Crystal  Space group  System  Method  Remark  Defect formation energy [eV]
zirconium niobium carbide (Zr2Nb2C3)  R3m  neutral carbon-site vacancy (site 3 of 3), 28-atom cell, from the pure elements  PET-OMat-S (machine-learned potential)  -  1.58
ordered ScSBr0.5I0.5  -  neutral scandium-site vacancy (next to 2 I and 4 S) in a sheet, 36-atom cell, from the pure elements  DFT (r2SCAN)  -  8.49
intermetallic ZrRu2Sn  P4/mmm  neutral oxygen at an interstitial site, 32-atom cell, from the pure elements  r2SCAN+rVV10  -  -0.89
magnesium lanthanum silicide (MgLa2Si2)  P4/mbm  neutral magnesium-site vacancy, 30-atom cell, from the pure elements  LAK  doubtful: it includes the strain energy of another functional's geometry  1.60
Ga7AlAsSb7  R3m  neutral Sb-on-Ga antisite (site 6 of 7), 48-atom cell, from the pure elements  PET-OMat-S (machine-learned potential)  -  1.63
TiSbSe4  -  neutral selenium-site vacancy (next to 1 Sb and 2 Ti) in a sheet, 36-atom cell, from the pure elements  DFT (r2SCAN)  -  0.53
InGeS3  -  neutral germanium antisite on the sulfur site (site 3 of 3) in a sheet, 30-atom cell, from the pure elements  hybrid DFT (HSE06)  doubtful: it includes the strain energy of another functional's geometry  2.25
intermetallic Cu2In  Cmcm  neutral copper antisite on the indium site, 36-atom cell, Cu-rich  DFT (PBEsol)  -  0.29
scandium silicide (Sc3Si5)  P31m  neutral silicon-site vacancy (6-fold site), 24-atom cell, Sc-rich  rMS-RPBEl  doubtful: it includes the strain energy of another functional's geometry  -0.32
Ir2PdSi2  P4/mbm  neutral Pd vacancy, 40-atom cell, from the pure elements  hybrid DFT (HSE06)  doubtful: it includes the strain energy of another functional's geometry  1.01
PdCo7Si2Ge2  Pm  neutral Co vacancy (site 5 of 7), 24-atom cell, from the pure elements  MACE-MPA-0 (machine-learned potential)  -  1.18
Cd5Zn2S6Se  R3m  neutral Cd-on-Zn antisite (next to 4 S), 42-atom cell, from the pure elements  hybrid DFT (HSE06)  -  0.12